First-principles data

## Ta3TiC4 (Pmmm), +3% uniaxial strain along [010]
DFT-LDA results
energy relative to the unstrained cell: 20.52 meV/atom
uniaxial stress, positive in tension: 19.84 GPa

## YSe (Fm-3m), using the YTe cell parameters
DFT (r2SCAN) results
remark: without LO-TO splitting
top optical phonon: 127 cm⁻¹